Computed values

Calculations on an O atom (bonded to 4 Zn; 3.73 Å from the defect) at an O vacancy holding two H (charge +2; as one H on metal and a hydroxyl; the missing O was bonded to 1 Ga and 3 Zn; nearest metals Ga at 1.7 Å, Zn at 2.3 Å, Zn at 2.8 Å, Zn at 3.0 Å and Zn at 3.4 Å) in amorphous Ga-Zn oxide (Ga:Zn = 1:2) with r2SCAN meta-GGA (remark: such values missed their lab check; a learned potential made the glass) yield an electric quadrupole coupling constant C_Q of the O-17 nucleus of 3.85 MHz and a η_Q of 0.12.
With r2SCAN meta-GGA, we obtain for an O atom (bonded to 2 In, 1 Ga and 1 Zn; 3.25 Å from the defect) at interstitial H (charge -1; as a hydroxyl; nearest metals Zn at 2.6 Å, In at 2.8 Å, Ga at 2.8 Å, In at 2.8 Å and Zn at 2.9 Å) in a-InGaZnO (In:Ga:Zn = 3:1:2) (remark: such values missed their lab check; a learned potential made the glass; it may ionize in a larger cell; metals trap two of the electrons, and in HSE06 such forms are almost never as stable as charge +1) an electric quadrupole coupling constant C_Q of the O-17 nucleus of 1.10 MHz and a η_Q of 0.74.
Calculations on an O atom (neighbours In at 2.00 Å (which has 5 O), In at 2.04 Å (5 O), In at 2.10 Å (5 O); 2.44 Å from the defect) at an O vacancy holding two H (charge 0; as two H on metals; the missing O was bonded to 1 In, 1 Ga and 2 Zn; nearest metals Ga at 1.6 Å, Zn at 1.9 Å, In at 2.5 Å, Zn at 2.7 Å and Zn at 3.4 Å) in a-InGaZnO (In:Ga:Zn = 4:2:3) with r2SCAN meta-GGA (remark: such values missed their lab check; a learned potential made the glass) yield an electric quadrupole coupling constant C_Q of the O-17 nucleus of 5.58 MHz and a η_Q of 0.48.
Calculations on an O atom (bonded to 2 Ga and 1 Zn; 3.10 Å from the defect) at interstitial H (charge +1; as a hydroxyl; nearest metals Ga at 2.3 Å, Ga at 2.3 Å, Zn at 2.4 Å, Ga at 2.7 Å and Zn at 3.0 Å) in amorphous ternary oxide containing gallium and zinc in a mole ratio of 1 to 1 with LAK on r²SCAN geometries (remark: such values missed their lab check; a learned potential made the glass; includes a lasting rearrangement of the glass; the sign means little, as η is near 1) yield an electric quadrupole coupling constant C_Q of the O-17 nucleus of 4.26 MHz.
With LAK on r²SCAN geometries, we obtain for an O atom (neighbours Ga at 1.88 Å (which has 4 O), Ga at 1.91 Å (4 O), Zn at 1.93 Å (3 O); 2.98 Å from the defect) at an O vacancy (charge +2; the missing O was bonded to 2 Ga and 1 Zn; nearest metals Zn at 2.6 Å, Zn at 3.0 Å, Ga at 3.1 Å, Ga at 3.2 Å and Ga at 3.6 Å) in amorphous ternary oxide containing gallium and zinc in a mole ratio of 2 to 1 (remark: such values missed their lab check; a learned potential made the glass) an electric quadrupole coupling constant C_Q of the O-17 nucleus of 6.14 MHz and a η_Q of 0.30.
With r2SCAN meta-GGA, we obtain for an O atom (bonded to 4 In; 3.85 Å from the defect) at an O vacancy holding one H (charge -1; as H on metal; the missing O was bonded to 4 In; nearest metals In at 1.7 Å, In at 1.9 Å, In at 2.6 Å, In at 2.6 Å and In at 4.0 Å) in a-InGaZnO (In:Ga:Zn = 10:1:1) (remark: such values missed their lab check; a learned potential made the glass; it may ionize in a larger cell; metals trap two of the electrons, and in HSE06 such forms are almost never as stable as charge +1) an electric quadrupole coupling constant C_Q of the O-17 nucleus of 1.71 MHz and a η_Q of 0.56.
With HSE06 on r²SCAN geometries, we obtain for an O atom (bonded to 2 In and 2 Zn; 3.89 Å from the defect) at an O vacancy (charge +2; the missing O was bonded to 4 In; nearest metals In at 2.4 Å, In at 2.4 Å, In at 2.7 Å, In at 2.9 Å and Zn at 3.6 Å) in amorphous ternary oxide containing indium and zinc in a mole ratio of 2 to 1 (remark: such values missed their lab check; a learned potential made the glass) an electric quadrupole coupling constant C_Q of the O-17 nucleus of -2.46 MHz.
With LAK on r²SCAN geometries, we obtain for an O atom (bonded to 2 In and 1 Ga at 1.79 to 2.12 Å) in amorphous ternary oxide containing indium and gallium in a mole ratio of 1 to 2 (no defects, quench #3) (remark: such values missed their lab check; a learned potential made the glass; the sign means little, as η is near 1) an electric quadrupole coupling constant C_Q of the O-17 nucleus of -4.60 MHz.
Calculations on an O atom (bonded to 2 In, 1 Ga and 1 Zn; 2.83 Å from the defect) at an O vacancy holding one H (charge +1; as H on metal; the missing O was bonded to 3 In; nearest metals In at 2.1 Å, In at 2.2 Å, In at 2.6 Å, Ga at 2.7 Å and Ga at 3.2 Å) in a-InGaZnO (In:Ga:Zn = 2:1:3) with HSE06 on r²SCAN geometries (remark: such values missed their lab check; a learned potential made the glass; the sign means little, as η is near 1) yield an electric quadrupole coupling constant C_Q of the O-17 nucleus of -1.52 MHz.
Calculations on an O atom (of a hydroxyl; neighbours Ga at 1.93 Å (which has 4 O), Zn at 2.13 Å (4 O), Zn at 2.19 Å (4 O); H at 0.993 Å; 0.99 Å from the defect) at interstitial H (charge +1; as a hydroxyl; nearest metals Zn at 2.4 Å, Ga at 2.5 Å, Zn at 2.6 Å, Ga at 2.6 Å and Zn at 2.8 Å) in amorphous ternary oxide containing gallium and zinc in a mole ratio of 1 to 5 with HSE06 on r²SCAN geometries (remark: such values missed their lab check; a learned potential made the glass) yield an electric quadrupole coupling constant C_Q of the O-17 nucleus of -4.52 MHz and a η_Q of 0.63.
Calculations on an O atom (bonded to 4 Zn; 3.78 Å from the defect) at an O vacancy holding one H (charge -1; as H on metal; the missing O was bonded to 1 In and 3 Zn; nearest metals Zn at 1.8 Å, Zn at 2.0 Å, Zn at 2.2 Å, In at 2.7 Å and Zn at 3.0 Å) in amorphous ternary oxide containing indium and zinc in a mole ratio of 1 to 5 with LAK on r²SCAN geometries (remark: such values missed their lab check; a learned potential made the glass; it may ionize in a larger cell; metals trap two of the electrons, and in HSE06 such forms are almost never as stable as charge +1; includes a lasting rearrangement of the glass) yield an electric quadrupole coupling constant C_Q of the O-17 nucleus of 2.88 MHz.
With r²SCAN with semicore states, we obtain for an O atom (bonded to 3 Ga at 1.83 to 1.89 Å) (the higher in coupling of 2 such) in amorphous Ga-Zn oxide (Ga:Zn = 5:1) (defect-free, quenched sample 8) (remark: such values missed their lab check; a learned potential made the glass) an electric quadrupole coupling constant C_Q of the O-17 nucleus of 6.62 MHz.